First-principles data

Task: estimate the MACE-MPA-0 (machine-learned potential) result for TiRuPtZn (No. 216).
Answer: Debye temperature from elastic constants 307.8 K

Q: What does hybrid DFT (HSE06) give for MgCuAlTe3 (Cm)?
A: The Debye temperature from elastic constants is 221.3 K.

Q: What does DFT (r2SCAN) give for YPtP (No. 187)?
A: The Debye temperature from elastic constants is 310.5 K.

Task: estimate the MACE-MPA-0 (machine-learned potential) result for AlIn<sub>5</sub>P<sub>4</sub>Sb<sub>2</sub> (No. 8).
Answer: Debye temperature from elastic constants 249.2 K

Task: estimate the PET-OMat-S (machine-learned potential) result for SnSi5 (P2/c).
Answer: Debye temperature from elastic constants 458.8 K

Task: estimate the PET-OMat-S (machine-learned potential) result for CoRhAs<sub>2</sub> (No. 164).
Answer: Debye temperature from elastic constants 329.5 K

Task: estimate the SevenNet-0 (machine-learned potential) result for Sr<sub>2</sub>IrO<sub>4</sub> (distrontium iridium tetroxide) (No. 123).
Answer: Debye temperature from elastic constants 258.1 K

Q: What does DFT (PBEsol) give for Na2CdPb (Cmcm)?
A: The Debye temperature from elastic constants is 149.6 K.

Task: estimate the GAM result for BiCuO<sub>2</sub> (No. 166).
Answer: Debye temperature from elastic constants 234.4 K

Task: estimate the DFT-LDA result for CsZnCoH6 (P312, no. 149).
Answer: Debye temperature from elastic constants 296.3 K

Task: estimate the DFT (r2SCAN) result for YCuGa (C2/m).
Answer: Debye temperature from elastic constants 347.7 K

Q: What does DFT (r2SCAN) give for Pd<sub>2</sub>BiTe (No. 187)?
A: The Debye temperature from elastic constants is 190.8 K.